Calculated properties

Pb4Sn2SeTe5 [No. 156] | DFT (PBEsol) (remark: doubtful: the gap is so narrow that the bands may be inverted) | hole effective mass (harmonic mean over directions): 0.073 m0